DFT results

Q: What does PBEsol give for monoclinic Ge8 S2 Se7 Sn2 Te1 (Pm, #6)?
A: The D_calc is 5.717 g/cm³, the nearest-neighbor distance averaged over all atoms is 2.673 Å, the cell length a is 6.876 Å, the lattice constant b is 3.965 Å, the lattice parameter c is 16.79 Å and the conventional unit cell angle β is 97.44 deg.

Task: estimate the PBEsol result for tetragonal YC2 (I4/mmm).
Answer: D(E) averaged from about 0.4 eV below to about 0.4 eV above EF 0.254 states/eV per atom

Task: estimate the PBEsol result for monoclinic Ag5 Al7 (P2/m, #10).
Answer: D(E) averaged from about 0.4 eV below to about 0.4 eV above EF 0.336 states/eV per atom

Q: What does optB88-vdW+U give for a Co atom occupying a Pt lattice site (Co_Pt) (5-fold site) in tetragonal Gd1 Pt2 Si2 (P4/nmm, #129) (25% Co doping)?
A: The D(E) averaged from about 0.4 eV below to about 0.4 eV above EF is 0.516 states/eV per atom, the spin polarization near the Fermi level is -0.57 %, the net spin magnetic moment per cell is 14.37 μ_B and the maximum atom-resolved spin moment is 6.902 μ_B.

Task: estimate the r2SCAN result for the monoclinic Bi1 S1 Te1 (110) surface (C2/m, #12) (4.1 Å thick film).
Answer: VBM depth below vacuum 4.11 eV

Task: estimate the HISS result for the (11-20) surface of Sc3Sb2S (P-3m1) (7.8 Å film) (remark: doubtful: it includes the strain energy of another functional's geometry).
Answer: surface energy 0.99 J/m^2

Q: What does WC give for the (111) surface of Pd6Zn2B (Fm-3m) (9.1 Å film)?
A: The calculated Eg is 0.00 eV.

Task: estimate the PBEsol result for the monoclinic Au4 Cu3 In1 Sn4 (100) surface (C2/m, #12) (19.9 Å thick film).
Answer: surface energy 0.65 J/m^2

Task: estimate the HSE06 result for a neutral missing La atom (v_La) (5-fold site) in monoclinic Bi1 La3 N1 P1 (P21/m, #11) (vs. pure elements, 24 atoms/cell) (remark: doubtful: it includes the strain energy of another functional's geometry).
Answer: ΔEf 5.61 eV

Task: estimate the rev-vdW-DF2 result for Tl substituting for In (site 1 of 4) in InGaTe2 (P3m1) (25% Tl).
Answer: D(E) averaged from about 0.4 eV below to about 0.4 eV above EF 0.071 states/eV per atom

Task: estimate the r2SCAN result for the hexagonal Ag1 Bi1 Sr1 (11-20) surface (P63mc, #186) (4.9 Å thick film) (remark: doubtful: it includes the strain energy of another functional's geometry).
Answer: surface energy 0.70 J/m^2

Q: What does PBEsol give for a neutral missing Te atom (v_Te) (next to 4 Zn) in orthorhombic Hg1 S1 Te3 Zn3 (Amm2, #38) (vs. pure elements, 32 atoms/cell)?
A: The ΔEf is 2.96 eV.